Calculated properties

When a H(i)-P(In) pair in cubic InP (space group No. 216) (charge +1, atom: In with 4 P at 2.54 to 2.65 Å, 4.1 Å from the defect) is calculated with r2SCAN meta-GGA, the Bader charge of In (ground state) is 0.83 e and the change in the Bader charge of In (from the perfect crystal) is 0.01 e.

When a surface In atom (bonded to 5 O; 3.8 Å below the adsorbate-free surface's top heavy atom) beside the adsorbed product of the step O-H* + O-AlCl2* → (O)2AlCl* + HCl (earlier: AlCl3 monomer binds at O-H and loses Cl as HCl) on amorphous InGaZnO4 bearing 6.9 OH groups per square nanometer (adsorption density 0.86 nm⁻²) is calculated with r2SCAN on r2SCAN+rVV10 geometries (remark: one small patch, and a learned potential made the glass; the surface is metastable, as it has a lower form; the product may have lower forms), the Bader charge of In (ground state) is 1.90 e and the Bader charge of In (with the core hole, counting its charge) is 2.30 e.